Calculated properties

CdSiAs2 [Pca21, orthorhombic] by HSE06 => HSE06 hole complexity factor 1.2, hole mass mh along the lowest-mass direction with the HSE06 hybrid functional 0.22 m₀, HSE06 hole effective mass along the heaviest direction 1.01 m₀, smallest HSE06-calculated vertical energy distance from the hole band to the next band near the VB edge 0.04 eV, assured hole Fermi surface complexity factor (HSE06) 1.2, assured DOS mass md* for holes from HSE06 0.51 m₀
Mg6SbAsN2 [P4/mmm, tetragonal] by HSE06 => HSE06 hole complexity factor 1.2, hole mass mh along the lowest-mass direction with the HSE06 hybrid functional 0.32 m₀, HSE06 hole effective mass along the heaviest direction 0.78 m₀, smallest HSE06-calculated vertical energy distance from the hole band to the next band near the VB edge 0.04 eV, assured hole Fermi surface complexity factor (HSE06) 1.2, assured DOS mass md* for holes from HSE06 0.45 m₀
CdBeTe2 [Cc, monoclinic] by HSE06 => HSE06 hole complexity factor 0.9, hole mass mh along the lowest-mass direction with the HSE06 hybrid functional 0.35 m₀, HSE06 hole effective mass along the heaviest direction 0.89 m₀, smallest HSE06-calculated vertical energy distance from the hole band to the next band near the VB edge 0.04 eV, assured hole Fermi surface complexity factor (HSE06) 0.9, assured DOS mass md* for holes from HSE06 0.47 m₀
CaH2 [Fm-3m, cubic] by HSE06 => HSE06 hole complexity factor 1.0, hole mass mh along the lowest-mass direction with the HSE06 hybrid functional 0.30 m₀, HSE06 hole effective mass along the heaviest direction 0.30 m₀, assured hole Fermi surface complexity factor (HSE06) 1.0, assured DOS mass md* for holes from HSE06 0.29 m₀